Calculated properties

Pt₆FeMn (P4/mmm, No. 123), under biaxial strain of +1% in the (100) plane | PBEsol | theoretical E_g: 0.00 eV
SnSi₃ (Fmm2, No. 42) | PBE (remark: doubtful: so small a gap may close between the k-points) | theoretical E_g: 0.09 eV
Pb3Sn2ZnS6 (P4mm), at 1 GPa | HSEsol | theoretical E_g: 0.49 eV
Sc₂Ge₂Te₅ (P3̄m1, No. 164) | GW (G0W0@PBE) | theoretical E_g: 1.00 eV
NiPd₃Ge₂Si₂ (Pm, No. 6), under biaxial strain of -1% in the (001) plane | PBE | theoretical E_g: 0.00 eV
zinc-blende ZnS (F4̄3m, No. 216), under uniaxial strain of +0.5% in the [110] direction | HSE06@PBE | theoretical E_g: 3.13 eV [measured: unstrained ZnS (zincblende, F-43m): band gap 3.8 eV (direct)]
VTi₂WO₈ (C2/m, No. 12), under biaxial strain of +1% in the (010) plane | PW91 | theoretical E_g: 0.00 eV
B3N2Sb (P-6m2) | r2SCAN+rVV10 | theoretical E_g: 0.00 eV
NiTiSi₂ (Pmn2₁, No. 31), under biaxial strain of +0.8% in the (001) plane | PBEsol | theoretical E_g: 0.00 eV
SiGe (P3m1, No. 156) | PBE | theoretical E_g: 0.23 eV [measured: Si0.5Ge0.5 (alloy, amorphous): optical gap 1.43 eV (film, hydrogenated a-Si,Ge:H, about 50 at.% Ge, magnetron sputtered, Tauc plot)]
cinnabar-type HgTe | GW (G0W0@PBEsol) | theoretical E_g: 1.09 eV [measured: HgTe (phase not stated): band gap 0.0 eV (zero-gap material)]
Sn₄S₃Se₅ (Cm, No. 8) | GW (G0W0@PBE) | theoretical E_g: 1.15 eV
AlIn₄BN₆ (P3m1, No. 156) | PBE0@PBE | theoretical E_g: 1.73 eV
MoW₃Se₆Te₂ (Pmm2, No. 25), shear strain of +1.8% between the [010] and [001] directions | PBE0 | theoretical E_g: 1.92 eV
PdNi3GeSi3 (Pm), -1% biaxial strain in the (100) plane | PBEsol | theoretical E_g: 0.00 eV
MoAl2 (Cmmm) | AM05 | theoretical E_g: 0.00 eV [measured: MoAl2 (phase not stated): band gap 0 eV (metallic, no gap)]
HfSnO4 (Pmma) | LDA | theoretical E_g: 2.84 eV
AlGa₅P₆ (P3m1, No. 156), shear strain of +2.25% between the [0001] and [11̄00] directions | GLLB-SC | theoretical E_g: 2.38 eV
In₄TeSe₂S (P3m1, No. 156) | GW (G0W0@PBE) | theoretical E_g: 0.79 eV
Ta4VC5 (R-3m) | PBEsol | theoretical E_g: 0.00 eV
Bi₂TlIn (P3m1, No. 156) | HSE06 | theoretical E_g: 0.00 eV
Al3PAs2 (P3m1), on the lattice of Ga3PAs2 | B3LYP | theoretical E_g: 2.77 eV
MgB₂H₈ (P4₂nm, No. 102), under biaxial strain of +0.5% in the (100) plane | HSE06@PBE | theoretical E_g: 6.65 eV
TaZrC₂ (P3̄m1, No. 164) | r2SCAN | theoretical E_g: 0.00 eV